Calculated properties

r2SCAN+U gives CaFeMgNaO$_{12}$Si$_{4}$ [#5] a largest spin moment within a sphere of 4.03 μB.

r2SCAN predicts that PdCu3Al2 [C2/m] has a nearest neighbours (Cu–Cu) of 2.45 Å, a nearest neighbours (Cu–Al) of 2.50 Å and a nearest neighbours (Pd–Al) of 2.59 Å.